Task: estimate the HSE06 + one-dimensional multiphonon theory result for Re on the Ga site in hexagonal gallium(III) nitride (net spin 1 μB at charge +3 and 2 μB at charge +2) (remark: other routes probably dominate; the repulsion is overstated; such values missed their lab check badly, and real capture can be far faster).
Answer: hole trapping cross-section at 300 K, direct multiphonon mechanism, trap charge +2 before capture 1.7e-22 cm², hole trapping cross-section at 150 K, direct multiphonon mechanism, trap charge +2 before capture 1e-23 cm², hole trapping cross-section at 450 K, direct multiphonon mechanism, trap charge +2 before capture 5.7e-22 cm², direct multiphonon rate coefficient for hole capture at T = 300 K into the defect with initial charge q = +2 1.7e-15 cm³/s and thermal activation energy of σ_p near 300 K, hole capture by the defect in charge state +2 0.09 eV

Q: What does HISS + one-dimensional multiphonon theory with HSE06 coupling give for the C-H pair (C_O–H_i) in monoclinic hafnium dioxide (P2_1/c) (on the O site with 3 Hf neighbours at a mean 2.08 Å, net spin 1 μB at charge +2 and 0 μB at charge +1) (remark: it has rearranged away from the named sites; one charge is never the lowest (negative U); the host also self-traps holes; such values missed their lab check badly, and real capture can be far faster)?
A: The hole trapping cross-section at 300 K, direct multiphonon mechanism, trap charge +1 before capture is 1e-24 cm².

Task: estimate the HISS + one-dimensional multiphonon theory with HSE06 coupling result for the B-H pair (B_Si–H_i) in beta-trisilicon tetranitride (P6_3/m) (net spin 0 μB at charge 0 and 1 μB at charge -1, in a metastable form at charge 0) (remark: a lower electronic state was found; one charge is never the lowest (negative U); the carrier changes its orbital on the way; one vibration describes it poorly; from an extrapolated curve; such values missed their lab check badly, and real capture can be far faster).
Answer: σ_n (direct multiphonon, 300 K, q = 0) 1.4e-19 cm²

Task: estimate the DD-r²SCAN + one-dimensional multiphonon theory with HSE06 coupling result for vanadium (V, which isn't a vacancy) on Ga's site in InGaZnO4 (P2/m) (with its cations ordered, net spin 0 μB at charge +2 and 1 μB at charge +1) (remark: depends on where the coupling is taken; such values missed their lab check badly, and real capture can be far faster).
Answer: hole trapping cross-section at 300 K, direct multiphonon mechanism, trap charge +1 before capture 6.5e-22 cm²

Q: What does r²SCAN + one-dimensional multiphonon theory with HSE06 coupling give for Re on the Si site in 4H-carborundum (on the quasi-cubic site of Si, net spin 2 μB at charge +1 and 1 μB at charge 0) (remark: other routes probably dominate; depends on where the coupling is taken; such values missed their lab check badly, and real capture can be far faster)?
A: The σ_n (direct multiphonon, 300 K, q = +1) is 3.6e-17 cm².

Q: What does HSE06 + one-dimensional multiphonon theory give for the O self-interstitial in low quartz (silicon dioxide) (net spin 0 μB at charge 0 and 1 μB at charge -1) (remark: a lower electronic state was found; other routes probably dominate; such values missed their lab check badly, and real capture can be far faster)?
A: The hole trapping cross-section at 300 K, direct multiphonon mechanism, trap charge -1 before capture is 5.2e-15 cm², the hole trapping cross-section at 150 K, direct multiphonon mechanism, trap charge -1 before capture is 7.6e-15 cm², the hole trapping cross-section at 450 K, direct multiphonon mechanism, trap charge -1 before capture is 5e-15 cm², the direct multiphonon rate coefficient for hole capture at T = 300 K into the defect with initial charge q = -1 is 3e-08 cm³/s and the thermal activation energy of σ_p near 300 K, hole capture by the defect in charge state -1 is -0.01 eV.